Simulation summary

- reaction AlBr2I* → AlBrI* + Br* on Al-terminated D023-ZrAl3(110): RPBE//rev-vdW-DF2 activation energy (E_a) relative to the adsorbed reactant state 0.02 eV, E_TS − E(gas-phase reactant) -1.49 eV
- the reaction H2* → 2 H* on Al/Rh-terminated RhAl(110) precovered with 13.8 H per nm², 1.01 nm² cell: optB88-vdW//rev-vdW-DF2 (remark: the same calculation in rev-vdW-DF2 missed its lab check on clean surfaces' barriers; getting through the layer probably has a higher barrier) activation energy (E_a) relative to the adsorbed reactant state 0.32 eV, E_a,rev (from separately adsorbed products) 0.23 eV, E_TS − E(gas-phase reactant) 0.25 eV
- O loss from WOF4* to give WF4* and O* on the Si-terminated (112) facet of tetragonal-phase WSi2 already carrying 18.5 W adatoms per nm², supercell area of 1.24 nm²: rev-vdW-DF2 (remark: this method missed its lab check on clean surfaces' barriers; an adsorbed state may be short-lived; it may split as it lands; the barrier may be too high, as the path starts above the reactants' lowest state; the surface itself rearranges; the layer is metastable; further bonds break past the saddle) activation energy (E_a) relative to the adsorbed reactant state 0.88 eV
- N2H4* dissociation to NH2NH* + H* on Cl/Mo(321) with 7.2 Cl atoms/nm², supercell area of 1.11 nm²: RPBE//rev-vdW-DF2 activation energy (E_a) relative to the adsorbed reactant state 0.92 eV, E_a,rev (from separately adsorbed products) 1.15 eV, transition-state destabilisation relative to the clean surface, both energies referenced to the gas (positive = less stable) 0.45 eV